DySi₃O in R-3m, No. 166 by r2SCAN+rVV10 → density 4.80 g/cm³, energy above competing phases 24 meV/atom
Sc2CO in R-3m by r2SCAN+rVV10 → volume 11.9 Å³/atom
MgFeP₂O₇ in P-1, No. 2 by r2SCAN+U → volume 11.0 Å³/atom
copper(I) sulfate (Cu₂SO₄) in Fddd, No. 70, temperature: 600, bands: hse06, carriers: holes, doping: 19 by r2SCAN's bands fitted to HSE06's (with spin-orbit coupling) → band gap of the bands used, in HSE06 with spin-orbit coupling 2.95 eV
Cu₂BeGeTe₄ in I-4, No. 82 by HSE06+D3 → magnetic moment 0.00 μB/atom
ordered Hg₀.₂₅Zn₀.₇₅Se in Pmn2₁, No. 31 by r2SCAN+rVV10 → lattice thermal conductivity along a at 300 K by the Boltzmann equation in r2SCAN 2.83 W/(m K), lattice thermal conductivity along b at 300 K by the Boltzmann equation in r2SCAN 2.27 W/(m K), lattice thermal conductivity along c at 300 K by the Boltzmann equation in r2SCAN 2.83 W/(m K), free path beyond which half of the heat is carried at 300 K by the Boltzmann equation in r2SCAN 59.4 nm, mean lattice thermal conductivity with one isotope of each element at 300 K by the Boltzmann equation in r2SCAN 2.68 W/(m K), share of the heat-carrying phonons' scattering that is by four-phonon collisions at 300 K by the Boltzmann equation in r2SCAN 19.4 %
Ti₄RuOs₃ in P4/mmm, No. 123 by r²SCAN → formation energy -0.81 eV/atom
(10-11)-oriented K₃Na₃MgMn₁₂Ga₄As₁₂Te₄ surface in P-3m1, No. 164 by r²SCAN → surface energy 0.62 J/m2
TlLa₂VMo₂O₁₂ in P-1, No. 2 by G0W0 with spin-orbit coupling → calculated band gap 4.55 eV
IrPdIn₂ in P4/mmm, No. 123 by r²SCAN → density 12.83 g/cm³, energy above competing phases 35 meV/atom, cohesive energy 4.37 eV/atom, states at Fermi level 0.22 per eV per atom
KNaSnSi₃As₆ in P-1, No. 2 by r²SCAN → formation energy -0.31 eV/atom
Sc4Hf2Tc3Al3 in P4/mmm by r2SCAN, with independent particles → film's extinction coefficient k at 365 nm 2.96, film's refractive index n at 365 nm 2.90